First-principles data

With LDA, we obtain for a two-dimensional crystal of ordered MoS1.5Se0.5 a formation energy from the elements of -0.96 eV/atom. With PBE+U, we obtain for Li2EuNdSi3 in No. 63 a formation energy from the elements of -0.51 eV/atom. With PBE, we obtain for Mn2PCl in Cm a formation energy from the elements of -0.44 eV/atom. Calculations on W2Se3Te in C2/m with optB88-vdW yield a formation energy from the elements of -0.38 eV/atom. With rev-vdW-DF2, we obtain for CdSnO2 in No. 11 a formation energy from the elements of -1.22 eV/atom. Calculations on WPt6Al6 in No. 8 with AM05 (remark: doubtful: it includes the strain energy of another functional's geometry) yield a formation energy from the elements of -0.55 eV/atom. Calculations on ScB2N3 in No. 194 with PET-OMat-S (machine-learned potential) (remark: doubtful: it includes the strain energy of another functional's geometry) yield a formation energy from the elements of 0.31 eV/atom. Calculations on ordered MoS1.75Se0.25 in No. 160 with PBE yield a formation energy from the elements of -0.62 eV/atom. With PBEsol, we obtain for Hf2Ge2PI in No. 99 a formation energy from the elements of -0.66 eV/atom. With PBEsol, we obtain for Pt4B3 in No. 15 a formation energy from the elements of -0.09 eV/atom. With PET-OMAD-S (machine-learned potential), we obtain for Cd2Zn6S7Se in No. 8 a formation energy from the elements of -0.74 eV/atom. With PBEsol, we obtain for TaMo4 in No. 166 a formation energy from the elements of 0.31 eV/atom. Calculations on TiCoCu2Al8 in No. 89 with RPBE (remark: doubtful: it includes the strain energy of another functional's geometry) yield a formation energy from the elements of -0.11 eV/atom. With SevenNet-l3i5 (machine-learned potential), we obtain for nickelskutterudite (NiAs3) in No. 204 a formation energy from the elements of -0.22 eV/atom. Calculations on Ca2TeSe in P4mm (P4mm order with 50% unlike pairs) with PBEsol yield a formation energy from the elements of -1.81 eV/atom. Calculations on ordered Sn1.5Ge1.5N4 in No. 146 with PET-OMat-S (machine-learned potential) yield a formation energy from the elements of 0.18 eV/atom. With LDA, we obtain for GeBi2Sb2S7 in P3m1 (remark: doubtful: it includes the strain energy of another functional's geometry) a formation energy from the elements of -0.37 eV/atom. With PET-OMAD-S (machine-learned potential), we obtain for BaCuP in No. 194 a formation energy from the elements of -0.76 eV/atom. With PBE, we obtain for CO2 in No. 181 a formation energy from the elements of -0.56 eV/atom. Calculations on ordered Ta0.5Nb0.5N in No. 156 with RPBE (remark: doubtful: it includes the strain energy of another functional's geometry) yield a formation energy from the elements of -0.63 eV/atom. Calculations on SnGeS2 in Cm with PW91 yield a formation energy from the elements of -0.33 eV/atom. Calculations on InAgTe2 in No. 113 with PBE yield a formation energy from the elements of -0.14 eV/atom. Experiment gives InAgTe2 (I-42d) a formation enthalpy of -123 kJ/mol. Calculations on CdSnS2 in P4/nmm with MACE-MPA-0 (machine-learned potential) (remark: doubtful: it includes the strain energy of another functional's geometry) yield a formation energy from the elements of -0.28 eV/atom. With r2SCAN, we obtain for Hf4Ru2BN in No. 164 (remark: doubtful: it includes the strain energy of another functional's geometry) a formation energy from the elements of -0.73 eV/atom.